{"formula": "Fe2Pd3Ni", "sg": "C2/m", "case": "(100) surface, 11.8 Å film", "xc": "DFT (r2SCAN)", "DOS within ~0.2 eV of EF [states/eV per atom]": 0.628, "spin polarization near the Fermi level [%]": -66.14, "maximum spin magnetic moment on a single atom [Bohr magnetons]": 3.527}
{"formula": "tetragonal WMoCr", "sg": "P4/nmm, tetragonal", "case": "(100) facet, t_film = 7.6 Å", "xc": "DFT (PBEsol)", "DOS within ~0.2 eV of EF [states/eV per atom]": 0.997}
{"formula": "MnP-type RhSb", "case": "(001) facet, t_film = 9.5 Å", "xc": "vdW-DF3-opt1", "DOS within ~0.2 eV of EF [states/eV per atom]": 0.448}
{"formula": "tetragonal SrGaN", "sg": "P4/nmm, tetragonal", "case": "(100) facet, t_film = 7.5 Å", "xc": "WC", "DOS within ~0.2 eV of EF [states/eV per atom]": 0.301}
{"formula": "AuCu3", "sg": "Pmmm", "case": "(110) surface, 8.6 Å film", "xc": "DFT (r2SCAN)", "DOS within ~0.2 eV of EF [states/eV per atom]": 0.300}
{"formula": "RuNi2Cu2Al5", "case": "(110) film, approximately 8 Å thick, indexed in the ordered unit cell, with In on the outermost Al sites", "xc": "DFT (r2SCAN)", "DOS within ~0.2 eV of EF [states/eV per atom]": 0.471}
{"formula": "tetragonal ordered MgIn0.8Al0.2", "sg": "P4/mmm, tetragonal", "xc": "MS-PBEl", "DOS within ~0.2 eV of EF [states/eV per atom]": 0.363}
{"formula": "rhombohedral Ta7Mo", "sg": "R-3m, rhombohedral", "case": "(11-20) facet, t_film = 9.2 Å", "xc": "hybrid DFT (HSE06)", "DOS within ~0.2 eV of EF [states/eV per atom]": 0.834}